DFT results

When Ca2YZn3 in No. 123 is calculated with MS-B86bl, the density of states within about 0.2 eV of the Fermi energy is 0.679 states/eV per atom.
We ran DFT-PBEsol on Cu3Au2Sn in C2/m and found that its mean atomic volume is 15 Å3/atom.
When HfLu2Au in No. 123 is calculated with HISS, the calculated electronic band gap is 0.0 eV.
When GaAl3As2PSb in Pm (-1% biaxial strain in the (001) plane) is calculated with DFT-HSE06, the lattice parameter a is 6.977 angstrom, the lattice parameter b is 4.025 angstrom, the unit cell dimension c is 7.078 angstrom, the crystal density is 4.010 g cm⁻³, the average nearest-neighbor distance ⟨dNN⟩ is 2.440 angstrom and the distance from arsenic to the closest atom in its first coordination shell is 2.440 angstrom.
When TiCuZnAl in No. 216 is calculated with SevenNet-l3i5 (machine-learned potential), the mean atomic volume is 14 Å3/atom.
When RbK2WS4 in No. 121 is calculated with r2SCAN+SOC (remark: doubtful: the cell and its end members may not have kept one structure), the ΔE_mix vs. I-43m K3WS4 and I-43m Rb3WS4 is 0.613 meV atom⁻¹.
When TaSc2Ru3 in No. 123 (in the TaTi2Ru3 lattice) is calculated with DFT-r2SCAN, the average nearest-neighbor distance ⟨dNN⟩ is 2.652 angstrom and the average of the 14 shortest interatomic distances from the Sc site is 2.866 angstrom.
When Cd2Si3GeO10 in No. 2 is calculated with vdW-DF-cx, the calculated electronic band gap is 2.9 eV.